DFT results

Q: What does r2SCAN give for a Zn atom (bonded to 4 O; 2.85 Å from the defect) at interstitial H (charge +1; as a hydroxyl; nearest metals Zn at 2.5 Å, Zn at 2.6 Å, In at 2.7 Å, Zn at 2.9 Å and Zn at 3.0 Å) in a-InGaZnO4 obtained at a quenching rate of 3 K ps⁻¹ (remark: such values missed their lab check; a learned potential made the glass)?
A: The C_Q (e²qQ/h) of ⁶⁷Zn is 27.6 MHz and the electric field gradient asymmetry parameter is 0.43.